Compound & Symmetry & System & Theory & Remark & Computed smallest direct gap [eV] & experiment \\
\hline
B1 LiBr & - & - & GW (G₀W₀@PBE) & - & 7.382 & band gap = 7.9 eV \\
tetragonal Al1 As1 O4 & I$\bar{4}$, No. 82 & lattice fixed to that of AlPO$_{4}$ & GW (G₀W₀@PBE) & - & 7.372 & - \\
Si & Ia-3 & - & PBEsol0 & - & 0.179 & band gap = 0.03 eV (BC8, direct) \\
tetragonal Mo1 O12 W3 & P4, No. 75 & (001)-plane biaxial strain: +1.5%, cell clamped out of plane & LDA & doubtful: the gap is so narrow that the bands may be crossed or inverted & 0.087 & - \\
zinc-blende ZnSe & F-43m & - & GW (G₀W₀@PBE) & - & 2.350 & band gap = 2.67 eV (zincblende) \\
rhombohedral Al2 As1 P1 & R3m, No. 160 & under an applied pressure of 1.5 GPa & PBE0@PBE & - & 3.628 & - \\
cubic Cd1 Mg3 O4 & Pm$\bar{3}$m, No. 221 & - & GW (G₀W₀@PBE) & - & 4.908 & - \\
cubic BaTiO$_{3}$ & Pm$\bar{3}$m, No. 221 & - & r2SCAN0 & - & 4.270 & band gap = 3.41 eV (thermal gap from high-temperature equilibrium conductivity (above 600 C), conductivity minimum vs PO2) \\
SrCu2SnSe4 & Ama2 & - & HSEsol & - & 1.238 & - \\
rhombohedral Cl1 I1 S1 & R$\bar{3}$, No. 148 & - & RPBE+D3 & - & 1.515 & - \\
monoclinic Au1 Br4 Ga1 & C2/m, No. 12 & - & r2SCAN & - & 2.037 & - \\
trigonal Hg1 Pb1 S2 & P3m1, No. 156 & - & r2SCAN & - & 1.078 & - \\
Cd1 Te1 & - & - & HSE06@PBE & - & 1.449 & band gap = 1.5 eV (bulk) \\
cubic CaTiO$_{3}$ & - & - & HSE06 & - & 3.916 & CaTiO3 (orthorhombic perovskite, Pnma): smallest direct gap = 3.5 eV (Gamma-Gamma, approximate) \\
tetragonal Al5 As1 P4 & I$\bar{4}$, No. 82 & lattice fixed to that of Al$_{5}$P$_{4}$Sb & HSE06@PBE & - & 2.718 & - \\
monoclinic Mo4 S6 Se1 Te1 & Pm, No. 6 & applied [010]–[001] shear of +0.75% & LDA & - & 1.125 & - \\